DFT results

Task: estimate the LDA result for Pb substituting for Cu in Cu (Fm-3m) (1 in 27) (remark: doubtful: it includes the strain energy of another functional's geometry).
Answer: substitution energy 1.96 eV

Q: What does LDA give for a 2D form of MoTiTe4 (C2/m, monoclinic) (1-layer)?
A: The density of states within about 0.2 eV of the Fermi level is 0.719 states/eV per atom.

Task: estimate the HSE06 result for W2SSe3 (P3m1, trigonal).
Answer: calculated widest gap near the Fermi level 1.427 eV and calculated gap between filled and empty levels 1.427 eV

Task: estimate the HSE06@PBE result for the (111) facet of SnF2 (Fm-3m, cubic) (10.0 Å slab).
Answer: electron affinity 2.33 eV